Simulation summary

## tetragonal Li₂TlAlSe₄ (I4̄, tetragonal), (001) biaxial strain, ε∥ = -3%, ε⊥ = 0
PBEsol results
remark: without LO-TO splitting
highest zone-center phonon: 423 cm-1

## tetragonal PbF₄ (lead(IV) fluoride) (I4/mmm, tetragonal), (001) biaxial strain, ε∥ = +1.5%, ε⊥ = 0
rev-vdW-DF2 results
mean distance to the nearest neighbour: 2.073 Å
shortest distance from Pb to its first shell of neighbours: 1.988 Å
longest distance from Pb to its first shell of neighbours: 2.199 Å

## monoclinic Li₄Sr₃Ge₂N₆ (C2/m, monoclinic)
LAK results
remark: doubtful: it includes the strain energy of another functional's geometry
formation energy: -0.72 eV/atom

## monoclinic CsI₂ (C2/m, monoclinic)
PBEsol results
calculated band gap: 1.68 eV

## tetragonal Zn₂SiO₄ (zinc orthosilicate) (I4̄2m, tetragonal), +1% uniaxial deformation along [001], cell otherwise fixed
PBEsol results
energy relative to the unstrained cell: 0.189 meV/atom
uniaxial stress, positive in tension: 1.297 GPa

## Sr2Al3 (Fdd2)
PBEsol results
bulk modulus: 40 GPa

## triclinic In₂Ga₄NP₄As (P1, triclinic), (100) biaxial strain, ε = -0.5%
PBEsol results
volume: 20.2 Å³/atom

## tetragonal Rb₂ZnSnTe₄ (I4̄2m, tetragonal)
HSE06 results
density: 4.934 g/cm³
mean distance to the nearest neighbour: 2.958 Å
lattice constant a: 8.958 Å
lattice constant c: 7.259 Å
mean distance from the Sn site to its 4 nearest neighbours: 2.764 Å